Computed values

crystal, symmetry, case, method, remark, calculated bandgap energy [eV]
F1 O1 P1, "P21, #4", [001] axis strained uniaxially by +3.6%, GLLB-SC, doubtful: the cell may not be fully relaxed, 6.67
CuAuAl2Se4, I-4, at 2 GPa, GW (G0W0 from r2SCAN), -, 1.63